Relaxed structures from a DFT study of Mn on Si's site at the 30° Shockley partial in Si (Fd-3m)

They can include metastable forms and reference structures, such as a clean host or a free molecule. Learned potentials proposed many of the starting structures, and made any amorphous part.

The defect in the dipole's cell (MnSi575, charge +1, net moment 3.9 μB), relaxed in r2SCAN:
576
Lattice="20.5541 -18.8822 0.9265 19.5229 18.8822 -0.7957 0 0 15.3992" pbc="T T T"
Si 11.989 9.031 -0.328
Si 27.567 9.824 -0.257
Si 16.498 5.889 -0.157
Si 25.385 6.668 -0.166
Si 25.362 9.018 -0.181
Si 14.228 9.814 -0.213
Si 14.252 12.185 -0.202
Si 16.55 3.532 -0.087
Si 23.232 3.528 -0.064
Si 23.174 5.881 -0.122
Si 18.724 6.666 -0.126
Si 18.704 9.024 -0.146
Si 20.928 9.805 -0.138
Si 20.936 12.163 -0.113
Si 23.156 12.949 -0.136
Si 16.496 12.955 -0.129
Si 16.552 15.316 -0.057
Si 23.191 15.306 -0.07
Si 21.022 2.74 -0.044
Si 18.794 16.106 -0.029
Si 12.378 -0.41 0.14
Si 18.918 -0.398 0.082
Si 14.551 0.39 0.067
Si 21.125 0.385 0.065
Si 12.422 -2.777 0.266
Si 25.768 -2.749 0.251
Si 10.287 -6.033 0.439
Si 10.282 -3.725 0.436
Si 30.312 -3.464 0.405
Si 30.314 -5.851 0.481
Si 8.047 -6.726 0.557
Si 32.596 -2.751 0.634
Si 5.875 -2.771 0.667
Si 5.95 -0.39 0.844
Si 3.783 0.41 0.937
Si 39.529 -0.408 1.071
Si 37.33 0.395 1.118
Si 4.062 2.764 1.163
Si 6.33 3.531 1.24
Mn 32.785 -0.427 1.301
Si 6.376 5.896 1.317
Si 33.122 3.602 1.456
Si 33.135 5.942 1.491
Si 8.626 6.65 1.514
Si 28.705 6.715 1.624
Si 28.689 9.054 1.639
Si 10.874 9.848 1.568
Si 9.184 -0.622 1.714
Si 10.949 2.695 1.677
Si 30.922 2.845 1.712
Si 13.134 5.881 1.674
Si 26.509 5.892 1.747
Si 15.353 9.033 1.724
Si 13.173 3.517 1.758
Si 26.558 3.537 1.805
Si 19.843 5.88 1.808
Si 15.365 6.669 1.752
Si 22.06 6.662 1.802
Si 22.037 9.016 1.784
Si 17.586 9.81 1.774
Si 24.253 9.798 1.751
Si 24.253 12.148 1.772
Si 17.602 12.171 1.799
Si 19.832 12.953 1.818
Si 24.492 0.387 1.948
Si 17.68 2.744 1.86
Si 24.358 2.742 1.861
Si 19.899 3.525 1.869
Si 19.882 15.312 1.89
Si 22.108 16.106 1.875
Si 15.598 -0.4 2.041
Si 22.282 -0.401 1.98
Si 28.906 -0.373 1.985
Si 11.245 0.369 2.037
Si 17.804 0.39 2.003
Si 17.956 -16.119 2.104
Si 20.182 -15.321 2.081
Si 20.182 -3.535 2.112
Si 15.726 -2.754 2.128
Si 22.401 -2.755 2.116
Si 20.237 -12.963 2.157
Si 15.821 -12.158 2.212
Si 22.467 -12.18 2.169
Si 15.823 -9.809 2.235
Si 22.487 -9.819 2.197
Si 18.038 -9.027 2.196
Si 24.72 -9.041 2.241
Si 18.017 -6.673 2.181
Si 24.712 -6.677 2.219
Si 13.571 -5.905 2.245
Si 20.235 -5.891 2.169
Si 13.527 -3.552 2.192
Si 26.918 -3.526 2.211
Si 26.945 -5.891 2.293
Si 9.168 -2.881 2.327
Si 29.149 -2.705 2.285
Si 29.2 -9.849 2.396
Si 11.388 -9.065 2.356
Si 11.375 -6.727 2.374
Si 31.442 -6.648 2.445
Si 6.941 -5.955 2.499
Si 6.96 -3.617 2.543
Si 30.963 0.625 2.51
Si 33.678 -5.855 2.618
Si 33.712 -3.459 2.66
Si 7.254 0.368 2.693
Si 35.987 -2.746 2.787
Si 2.711 -0.407 2.854
Si 0.519 0.399 2.906
Si 36.169 -0.382 3.006
Si 7.476 2.708 3.148
Si 33.997 0.51 3.21
Si 34.192 2.842 3.375
Si 32.03 6.717 3.439
Si 9.747 3.435 3.533
Si 9.752 5.827 3.472
Si 11.99 9.035 3.52
Si 29.798 3.723 3.584
Si 29.789 6.03 3.566
Si 11.987 6.652 3.57
Si 14.223 9.833 3.626
Si 27.582 9.811 3.59
Si 14.238 12.212 3.635
Si 14.317 2.736 3.724
Si 27.662 2.765 3.735
Si 16.493 5.884 3.692
Si 23.184 5.88 3.725
Si 18.72 6.664 3.723
Si 25.396 6.672 3.678
Si 18.704 9.023 3.701
Si 25.369 9.023 3.666
Si 20.929 9.806 3.71
Si 20.943 12.165 3.733
Si 16.484 12.968 3.717
Si 23.165 12.95 3.71
Si 21.03 2.741 3.802
Si 16.544 3.525 3.764
Si 23.239 3.525 3.781
Si 16.531 15.33 3.789
Si 23.214 15.309 3.772
Si 18.775 16.11 3.822
Si 18.96 -0.396 3.918
Si 25.539 -0.402 3.919
Si 14.44 0.386 3.947
Si 21.166 0.387 3.9
Si 27.719 0.397 3.862
Si 21.271 -16.116 3.999
Si 23.514 -15.322 4.02
Si 19.059 -2.751 4.026
Si 12.226 -0.428 4.045
Si 16.89 -15.296 4.057
Si 23.574 -12.962 4.097
Si 16.92 -12.944 4.122
Si 19.139 -12.165 4.09
Si 19.148 -9.809 4.119
Si 21.372 -9.031 4.119
Si 21.354 -6.674 4.103
Si 16.904 -5.892 4.107
Si 23.58 -5.897 4.129
Si 16.85 -3.539 4.052
Si 23.532 -3.54 4.063
Si 12.415 -2.774 4.123
Si 25.755 -2.749 4.1
Si 25.817 -12.187 4.159
Si 25.844 -9.819 4.18
Si 14.714 -9.029 4.17
Si 14.693 -6.679 4.159
Si 28.093 -6.657 4.245
Si 12.509 -9.834 4.253
Si 28.084 -9.038 4.294
Si 10.245 -5.914 4.294
Si 30.33 -5.832 4.339
Si 10.224 -3.553 4.298
Si 30.345 -3.441 4.278
Si 8.045 -6.725 4.407
Si 5.916 -2.791 4.508
Si 32.623 -2.694 4.625
Si 6.13 -0.429 4.63
Si 3.921 0.392 4.738
Si 39.459 -0.403 4.934
Si 30.899 0.654 4.908
Si 37.253 0.404 4.991
Si 4.082 2.756 5.001
Si 32.959 -0.373 5.107
Si 6.344 3.52 5.073
Si 6.384 5.889 5.157
Si 33.123 3.659 5.313
Si 30.92 2.919 5.449
Si 33.134 5.985 5.359
Si 8.63 6.647 5.359
Si 10.873 9.844 5.419
Si 10.922 2.681 5.541
Si 13.125 5.87 5.525
Si 28.695 6.729 5.526
Si 28.686 9.064 5.515
Si 13.158 3.502 5.612
Si 26.501 5.899 5.605
Si 15.358 6.666 5.596
Si 22.063 6.661 5.647
Si 15.35 9.033 5.562
Si 22.037 9.015 5.631
Si 17.585 9.808 5.618
Si 24.253 9.796 5.599
Si 24.25 12.145 5.624
Si 17.603 12.17 5.636
Si 17.686 2.743 5.705
Si 24.348 2.744 5.719
Si 19.902 3.525 5.714
Si 26.545 3.546 5.655
Si 19.846 5.88 5.653
Si 19.835 12.953 5.661
Si 19.889 15.312 5.727
Si 22.117 16.107 5.712
Si 15.633 -0.4 5.845
Si 28.946 -0.357 5.758
Si 17.831 0.391 5.823
Si 24.451 0.39 5.84
Si 20.177 -15.32 5.937
Si 22.253 -0.402 5.857
Si 17.947 -16.115 5.966
Si 20.234 -12.961 6.009
Si 22.464 -12.175 6.021
Si 22.487 -9.814 6.048
Si 18.041 -9.021 6.049
Si 18.016 -6.669 6.036
Si 20.234 -5.89 6.022
Si 13.533 -3.555 6.041
Si 20.178 -3.535 5.964
Si 15.732 -2.754 5.969
Si 22.396 -2.755 5.969
Si 11.091 0.35 5.985
Si 15.828 -12.144 6.064
Si 15.825 -9.798 6.089
Si 24.72 -9.035 6.093
Si 24.715 -6.672 6.069
Si 13.576 -5.908 6.088
Si 26.948 -5.882 6.142
Si 26.917 -3.514 6.062
Si 29.151 -2.693 6.134
Si 29.201 -9.853 6.244
Si 11.388 -9.065 6.183
Si 11.378 -6.729 6.176
Si 31.444 -6.655 6.302
Si 9.144 -2.874 6.304
Si 6.936 -5.959 6.353
Si 6.943 -3.622 6.421
Si 33.687 -5.889 6.492
Si 33.725 -3.518 6.564
Si 2.766 -0.405 6.642
Si 7.092 0.395 6.642
Si 35.989 -2.76 6.657
Si 0.567 0.399 6.704
Si 36.156 -0.398 6.928
Si 9.142 -0.621 6.956
Si 7.447 2.724 7.017
Si 33.956 0.426 7.087
Si 34.16 2.789 7.201
Si 9.744 5.829 7.325
Si 32.023 6.737 7.303
Si 9.731 3.442 7.388
Si 29.838 3.582 7.436
Si 29.821 5.934 7.42
Si 11.983 6.648 7.421
Si 11.991 9.027 7.368
Si 27.566 9.828 7.444
Si 16.499 5.887 7.535
Si 25.383 6.67 7.533
Si 18.706 9.023 7.547
Si 25.362 9.02 7.518
Si 14.231 9.808 7.478
Si 14.257 12.175 7.487
Si 14.331 2.736 7.57
Si 27.655 2.772 7.581
Si 16.552 3.53 7.609
Si 23.229 3.529 7.635
Si 23.173 5.882 7.577
Si 18.725 6.665 7.57
Si 20.929 9.804 7.558
Si 20.938 12.162 7.58
Si 16.499 12.95 7.565
Si 23.157 12.948 7.56
Si 16.559 15.309 7.635
Si 23.193 15.305 7.624
Si 27.822 0.424 7.679
Si 21.02 2.74 7.655
Si 18.8 16.104 7.667
Si 21.286 -16.117 7.841
Si 12.379 -0.411 7.839
Si 18.918 -0.397 7.781
Si 25.62 -0.396 7.752
Si 14.553 0.389 7.766
Si 21.124 0.386 7.763
Si 16.86 -15.313 7.912
Si 23.526 -15.325 7.859
Si 23.58 -12.965 7.94
Si 19.132 -12.173 7.943
Si 16.841 -3.535 7.905
Si 23.532 -3.537 7.912
Si 19.051 -2.75 7.878
Si 16.909 -12.956 7.975
Si 25.822 -12.195 8.003
Si 19.147 -9.815 7.969
Si 25.844 -9.825 8.027
Si 14.708 -9.028 8.025
Si 21.37 -9.033 7.97
Si 14.683 -6.679 8.013
Si 21.355 -6.674 7.953
Si 16.894 -5.889 7.96
Si 23.581 -5.895 7.978
Si 12.422 -2.778 7.966
Si 25.757 -2.748 7.951
Si 12.491 -9.804 8.112
Si 28.083 -9.043 8.142
Si 28.087 -6.662 8.095
Si 10.288 -6.035 8.14
Si 10.283 -3.726 8.136
Si 30.327 -3.448 8.135
Si 30.322 -5.839 8.191
Si 8.046 -6.723 8.257
Si 5.876 -2.773 8.364
Si 32.598 -2.716 8.497
Si 5.95 -0.392 8.536
Si 3.784 0.41 8.626
Si 39.558 -0.411 8.758
Si 37.37 0.396 8.808
Si 4.062 2.763 8.861
Si 6.33 3.529 8.938
Si 32.816 -0.381 8.991
Si 6.375 5.893 9.015
Si 33.116 3.612 9.165
Si 33.133 5.95 9.201
Si 8.624 6.645 9.213
Si 28.695 6.731 9.339
Si 28.684 9.066 9.348
Si 10.874 9.835 9.266
Si 9.182 -0.623 9.412
Si 10.948 2.693 9.376
Si 30.908 2.879 9.386
Si 13.135 5.877 9.371
Si 15.368 6.659 9.445
Si 15.36 9.018 9.412
Si 13.173 3.514 9.457
Si 26.546 3.547 9.509
Si 19.842 5.881 9.507
Si 26.502 5.9 9.452
Si 22.06 6.663 9.502
Si 22.036 9.017 9.483
Si 17.59 9.802 9.469
Si 24.252 9.799 9.451
Si 24.251 12.149 9.471
Si 17.61 12.161 9.49
Si 19.838 12.948 9.514
Si 17.68 2.746 9.56
Si 24.349 2.745 9.564
Si 19.899 3.526 9.569
Si 19.891 15.306 9.585
Si 22.115 16.105 9.572
Si 15.599 -0.398 9.741
Si 22.27 -0.401 9.685
Si 28.831 -0.379 9.667
Si 11.243 0.368 9.735
Si 17.806 0.392 9.704
Si 24.472 0.391 9.657
Si 17.966 -16.118 9.804
Si 20.189 -15.321 9.78
Si 20.178 -3.536 9.812
Si 15.727 -2.753 9.829
Si 22.395 -2.755 9.817
Si 20.24 -12.963 9.856
Si 15.822 -12.157 9.916
Si 22.469 -12.18 9.868
Si 15.822 -9.807 9.938
Si 22.486 -9.82 9.897
Si 18.038 -9.026 9.897
Si 24.719 -9.042 9.941
Si 18.016 -6.673 9.882
Si 24.708 -6.68 9.918
Si 13.571 -5.903 9.947
Si 20.233 -5.891 9.87
Si 13.527 -3.55 9.893
Si 26.901 -3.53 9.914
Si 26.939 -5.893 9.993
Si 9.167 -2.882 10.026
Si 29.124 -2.709 9.992
Si 30.893 0.614 9.977
Si 29.199 -9.855 10.094
Si 11.386 -9.06 10.066
Si 11.374 -6.723 10.08
Si 31.449 -6.666 10.145
Si 6.94 -5.955 10.2
Si 6.958 -3.616 10.243
Si 33.7 -5.917 10.33
Si 33.749 -3.553 10.392
Si 7.249 0.366 10.39
Si 36.015 -2.782 10.493
Si 2.727 -0.409 10.547
Si 0.541 0.397 10.597
Si 36.296 -0.429 10.717
Si 34.132 0.372 10.817
Si 7.474 2.705 10.848
Si 34.2 2.751 11.032
Si 32.031 6.707 11.15
Si 9.745 3.431 11.232
Si 9.75 5.821 11.171
Si 11.991 9.022 11.218
Si 29.797 3.711 11.279
Si 29.789 6.021 11.267
Si 11.986 6.643 11.269
Si 14.235 9.79 11.324
Si 27.579 9.814 11.299
Si 14.264 12.15 11.328
Si 14.317 2.737 11.425
Si 27.656 2.767 11.432
Si 16.493 5.884 11.393
Si 23.182 5.882 11.428
Si 18.72 6.664 11.424
Si 25.392 6.675 11.384
Si 18.704 9.023 11.402
Si 25.366 9.025 11.369
Si 20.928 9.806 11.41
Si 20.943 12.164 11.434
Si 16.499 12.939 11.415
Si 23.165 12.95 11.411
Si 21.028 2.742 11.505
Si 16.544 3.526 11.465
Si 23.237 3.527 11.487
Si 16.559 15.297 11.488
Si 23.214 15.309 11.474
Si 18.794 16.099 11.52
Si 18.959 -0.395 11.623
Si 25.531 -0.401 11.625
Si 14.439 0.387 11.648
Si 21.165 0.388 11.609
Si 27.705 0.4 11.565
Si 21.275 -16.118 11.699
Si 23.516 -15.323 11.72
Si 19.058 -2.75 11.728
Si 12.225 -0.427 11.746
Si 16.881 -15.322 11.753
Si 16.917 -12.963 11.822
Si 23.575 -12.964 11.796
Si 19.135 -12.176 11.79
Si 19.145 -9.818 11.818
Si 21.368 -9.036 11.819
Si 21.35 -6.678 11.803
Si 16.903 -5.893 11.808
Si 23.575 -5.901 11.828
Si 16.849 -3.539 11.753
Si 23.523 -3.543 11.763
Si 12.414 -2.772 11.823
Si 25.742 -2.75 11.801
Si 25.817 -12.19 11.858
Si 25.842 -9.823 11.879
Si 14.713 -9.031 11.873
Si 14.692 -6.68 11.86
Si 28.09 -6.666 11.941
Si 12.51 -9.84 11.96
Si 28.082 -9.045 11.992
Si 10.242 -5.91 11.997
Si 30.328 -5.851 12.032
Si 10.222 -3.55 12
Si 30.342 -3.464 11.968
Si 8.043 -6.722 12.112
Si 5.916 -2.791 12.209
Si 32.632 -2.756 12.305
Si 6.129 -0.429 12.333
Si 3.919 0.391 12.442
Si 30.957 0.594 12.435
Si 39.513 -0.416 12.636
Si 33.011 -0.436 12.701
Si 37.328 0.387 12.688
Si 4.081 2.754 12.702
Si 6.343 3.518 12.773
Si 6.383 5.886 12.857
Si 33.143 3.579 12.994
Si 33.144 5.926 13.049
Si 30.938 2.845 13.106
Si 8.629 6.642 13.058
Si 10.872 9.832 13.116
Si 10.921 2.681 13.242
Si 13.125 5.869 13.227
Si 28.703 6.713 13.231
Si 28.689 9.053 13.217
Si 13.157 3.502 13.313
Si 26.503 5.896 13.307
Si 15.359 6.661 13.303
Si 22.061 6.662 13.349
Si 15.352 9.025 13.273
Si 22.035 9.016 13.333
Si 17.587 9.803 13.323
Si 24.251 9.797 13.302
Si 24.247 12.146 13.327
Si 17.607 12.164 13.346
Si 29.002 -0.365 13.412
Si 17.684 2.746 13.407
Si 24.352 2.742 13.421
Si 19.901 3.526 13.417
Si 26.551 3.543 13.358
Si 19.844 5.882 13.356
Si 19.837 12.95 13.365
Si 19.892 15.308 13.434
Si 22.119 16.107 13.416
Si 15.631 -0.4 13.546
Si 17.829 0.392 13.526
Si 20.178 -15.323 13.638
Si 22.261 -0.402 13.564
Si 24.464 0.388 13.552
Si 17.952 -16.127 13.663
Si 20.234 -12.965 13.709
Si 22.463 -12.177 13.721
Si 22.485 -9.817 13.748
Si 18.038 -9.029 13.748
Si 18.014 -6.674 13.736
Si 20.232 -5.893 13.722
Si 13.533 -3.555 13.741
Si 20.178 -3.537 13.665
Si 15.731 -2.754 13.67
Si 22.395 -2.756 13.672
Si 11.089 0.35 13.686
Si 15.825 -12.163 13.761
Si 15.822 -9.812 13.788
Si 24.719 -9.038 13.792
Si 24.712 -6.675 13.766
Si 13.575 -5.908 13.788
Si 26.946 -5.887 13.837
Si 26.911 -3.52 13.753
Si 29.145 -2.704 13.814
Si 29.198 -9.859 13.942
Si 11.387 -9.067 13.883
Si 11.377 -6.729 13.876
Si 31.442 -6.67 13.995
Si 9.142 -2.871 14.005
Si 6.933 -5.956 14.056
Si 6.941 -3.619 14.123
Si 33.703 -5.954 14.164
Si 33.757 -3.607 14.208
Si 36.007 -2.791 14.339
Si 7.089 0.396 14.346
Si 2.769 -0.405 14.355
Si 0.571 0.395 14.422
Si 36.204 -0.429 14.588
Si 9.14 -0.619 14.658
Si 33.996 0.3 14.71
Si 7.447 2.725 14.719
Si 34.151 2.699 14.904
Si 9.744 5.831 15.026
Si 32.032 6.713 14.986
Si 9.731 3.443 15.089
Si 29.871 3.52 15.125
Si 29.839 5.888 15.111
Si 11.982 6.65 15.122
Si 14.33 2.737 15.271
Si 27.673 2.759 15.277
Si 27.898 0.416 15.372
Si 21.284 -16.119 15.543
Si 25.671 -0.397 15.452
Si 16.843 -15.342 15.607
Si 23.524 -15.327 15.56
Si 23.579 -12.967 15.64
Si 19.125 -12.184 15.641
Si 16.841 -3.537 15.604
Si 23.539 -3.536 15.611
Si 19.051 -2.752 15.578
Si 16.901 -12.977 15.673
Si 25.821 -12.197 15.703
Si 19.143 -9.823 15.668
Si 25.842 -9.828 15.726
Si 14.707 -9.034 15.721
Si 21.368 -9.036 15.669
Si 14.682 -6.683 15.711
Si 21.356 -6.676 15.652
Si 16.894 -5.892 15.658
Si 23.584 -5.895 15.677
Si 12.494 -9.821 15.802
Si 28.08 -9.049 15.84
Si 28.08 -6.67 15.79
